WReCo₂B₂ (space group Pmc2₁, orthorhombic)
functional: DFT (r2SCAN)
net moment: 0.00 μB/atom

Au7P10I (space group P-62m)
functional: DFT (r2SCAN)
bulk modulus: 89 GPa